Computed values

the reaction CH3N(CH)CH2* → CH3N(C)CH2* + H* on Mo(110) | optB88-vdW//rev-vdW-DF2 (remark: not checked against measurements) | reaction energy with each species adsorbed separately: -0.34 eV
the reaction Mo(N(CH3)2)3(NH2)* → Mo(N(CH3)2)3(NH)* + H* on Mo/N-terminated β-Mo2N(001) | optB88-vdW//rev-vdW-DF2 (remark: this method puts whole depositions too far uphill) | reaction energy with each species adsorbed separately: -0.39 eV
the reaction RuO3* → RuO2* + O* on Ru(0001) precovered with 7.9 CO per nm², 1.02 nm² cell | optB88-vdW//rev-vdW-DF2 (remark: this method puts whole depositions too far uphill) | reaction energy with each species adsorbed separately: -0.83 eV
*WF2 + *H → *WF + *HF on W(110) | RPBE//rev-vdW-DF2 (remark: this method puts whole depositions too far uphill) | reaction energy with each species adsorbed separately: 1.52 eV
reaction TiCpCl2* + AlH(CH3)2Cl* → Ti(CH3)CpCl2* + AlH(CH3)Cl* on Al-terminated γ-TiAl(110) | optB88-vdW//rev-vdW-DF2 (remark: this method puts whole depositions too far uphill; a bond is so stretched that an adsorbate may be little more than its pieces) | reaction energy with each species adsorbed separately: 0.50 eV
borophosphosilicate glass (BPSG) with 3 B and 2 P atoms per 14 Si atoms (Si28B6P4O75 cell), reaction B-O + NH3 → B-NH2 + H-O of one molecule with one B-O bond, one scissile bond (1.38 Å, chosen for a low TS), attacked B center bound to 3 O, leaving-group O to 1 B and 1 P at 140° to the scissile bond | r²SCAN on r²SCAN+rVV10 geometries (remark: the same calculation in r2SCAN+rVV10 missed its lab check on reaction energies; the glass is a bond-switching model; other bonds change too) | energy of reaction from the separated gas molecule and glass, negative when energetically favored: 0.13 eV
rebonded SB steps on clean Si(001)-(2×1), reaction H2O(g) → OH* + H* (dissociative adsorption) at two neighbouring rebonded atoms at a step's foot (bare Si and bare Si), slab model with a 4.73 nm² lateral cell | RPBE//r²SCAN+rVV10 (remark: not checked against measurements; a structure isn't fully relaxed; its electronic state is in doubt; the steps were kept buckled, though a level form with spins is lower in some methods) | ΔE_rxn from the separated reactants to the product: -2.23 eV
amorphous Hf2Si2O5N2, reaction Hf-N + NH3 → Hf-NH2 + H-N of one molecule with one Hf-N bond, at one 2 Å bond picked as typical, with the attacked Hf bonded to 5 O and 1 N, and the leaving N to 2 Si and 1 Hf at angles of 100° and 139° to the bond | r²SCAN+rVV10 (remark: this method missed its lab check on reaction energies; a learned potential made the glass; other bonds change too; the search is unsure in glasses with a metal; the attacked bond doesn't fully break) | energy of reaction from the separated gas molecule and glass, negative when energetically favored: 0.26 eV
amorphous SiO2 with a methylated surface, used as a model of SiOCH, having 2.8 Si-CH3 and 1.4 OH per square nanometer, reaction O-H* + SiH2(NEt2)2 → O-SiH2(NEt2)* + HNEt2 (SiH2(NEt2)2 = bis(diethylamino)silane) at a full inhibitor layer of (dimethylamino)trimethylsilane (bound by SiMe3(NMe2) + H* → SiC3H9* + C2H7N; 0.7 per nm²), 1.45 nm² of surface per supercell | optB88-vdW//r²SCAN+rVV10 (remark: not checked against measurements; one patch of a glass that a learned potential made; the slab may have a lower form) | ΔEr for non-interacting reactants going to non-interacting products: -0.52 eV
reaction Ni(cyclo[C(CHCH3)CHCHCHCH])(EtCp)* → Ni(EtCp)* + cyclo[C(CHCH3)CHCHCHCH]* on Ni/Si-terminated NiSi(111) | optB88-vdW//rev-vdW-DF2 (remark: this method puts whole depositions too far uphill) | reaction energy with each species adsorbed separately: -1.11 eV
surface reaction Al(CH3)2(ads) + RhCl3(ads) → Al(CH3)2Cl(ads) + RhCl2(ads) on Al/Rh-terminated RhAl(110) | optB88-vdW//rev-vdW-DF2 (remark: this method puts whole depositions too far uphill) | reaction energy with each species adsorbed separately: -1.06 eV
SiCl_ads + H_ads -> HCl_ads + Si_ads on t-WSi2(112) (Si-terminated) | r²SCAN+rVV10//rev-vdW-DF2 (remark: not checked against measurements) | reaction energy with each species adsorbed separately: 1.50 eV
the reaction Ir(MeCp)(cod)* → Ir(MeCp)* + cod* on Ir(111), cod: 1,5-cyclooctadiene | r²SCAN+rVV10//rev-vdW-DF2 (remark: this method puts whole depositions too far uphill) | reaction energy with each species adsorbed separately: -2.48 eV
clean Cu(111) surface, reaction C2H3O2* → C2H3O* + O* at a full inhibitor layer of acetic acid (bound by AcOH → C2H3O2* + ½ H2; 6.7 per nm²), 1.48 nm² of surface per supercell | rev-vdW-DF2//r²SCAN+rVV10 (remark: r2SCAN+rVV10 missed its lab check on layers' densities and losses; the products may lie far above their lowest places) | heat of reaction at the DFT energy level (ΔE), to adsorbed products: 2.28 eV
loss of one H atom from adsorbed Ir(CH2CHCH2)3 to the Al/Ir-terminated IrAl(110) surface, leaving Ir(CH2CHCH2)2(CH2CHCH)* and H* | r²SCAN+rVV10//rev-vdW-DF2 (remark: this method puts whole depositions too far uphill) | reaction energy with each species adsorbed separately: -2.95 eV
C6H6(a) + O(a) → cyclo[CCHCHCHCHCH](a) + OH(a) step on the Rh(111) slab | r²SCAN+rVV10//rev-vdW-DF2 (remark: not checked against measurements; the slab's lower magnetic state isn't used) | reaction energy with each species adsorbed separately: 0.85 eV
silicon-rich hydrogenated amorphous silicon nitride (SiN:H) with 13% H (modelled as Si52N56H16), reaction Si-N + NH3 → Si-NH2 + H-N of one molecule with one Si-N bond, at one 1.78 Å bond picked for a low transition state, with the attacked Si bonded to 3 N and 1 Si, and the leaving N to 3 Si at angles of 103° and 113° to the bond | PBE0-D3(BJ) on r²SCAN+rVV10 geometries (remark: the same calculation in r2SCAN+rVV10 missed its lab check on reaction energies; the glass is a bond-switching model) | energy of reaction from the separated gas molecule and glass, negative when energetically favored: -0.35 eV
Langmuir–Hinshelwood step Al(N(CH3)2)2* + TiCl4* → Al(N(CH3)2)2Cl* + TiCl3* on the Al-terminated Al3Ti(110) slab | optB88-vdW//rev-vdW-DF2 (remark: this method puts whole depositions too far uphill) | reaction energy with each species adsorbed separately: 0.04 eV
SiClI3(a) → SiClI2(a) + I(a) on the Si-terminated (10-12) face of TaSi2 | rev-vdW-DF2 (remark: not checked against measurements; the surface itself rearranges) | reaction energy with each species adsorbed separately: -1.68 eV
clean Co(0001) surface, reaction CoCp2 → C10H9Co* + H* (by C-H scission; CoCp2 = bis(cyclopentadienyl)cobalt) at a full inhibitor layer of bis(dimethylamino)dimethylsilane (bound by SiMe2(NMe2)2 → SiC6H17N2* + ½ H2; 0.7 per nm²), 1.47 nm² of surface per supercell | rev-vdW-DF2//r²SCAN+rVV10 (remark: not checked against measurements) | ΔE_rxn (separated reactants → adsorbed products): -1.58 eV
reaction Mo((CH3)3CN)2(N(CH3)2)2* → Mo(CH3C(CH2)(CH3)N)((CH3)3CN)(N(CH3)2)2* + H* on Si-terminated tetragonal MoSi2(112) | rev-vdW-DF2 (remark: this method puts whole depositions too far uphill) | reaction energy with each species adsorbed separately: -0.45 eV
splitting of chemisorbed CHOH into adsorbed COH and a hydrogen adatom on Al-terminated θ-CuAl2(001) | RPBE//rev-vdW-DF2 (remark: not checked against measurements) | reaction energy with each species adsorbed separately: 0.86 eV
loss of one H atom from adsorbed C2H5 to the N/Ti-terminated TiN(100) surface, leaving CH3CH* and H* | r²SCAN+rVV10//rev-vdW-DF2 (remark: not checked against measurements) | reaction energy with each species adsorbed separately: 1.43 eV
hydrogenated amorphous silicon carbide (SiC:H) with 42% H (modelled as Si40C44H60), reaction Si-CH3 + HF → Si-F + CH4 of one molecule with one Si-CH3 bond, mean over 3 typical bonds | r²SCAN on r²SCAN+rVV10 geometries (remark: the same calculation in r2SCAN+rVV10 missed its lab check on reaction energies; the glass is a bond-switching model) | reaction energy (relative to the gas-phase molecule and pristine glass, by-product in the gas phase, negative if exothermic): -1.86 eV